[DFT (r2SCAN)] Sc₅Pb₃ (space group P6₃/mcm): cohesive energy = 4.17 eV/atom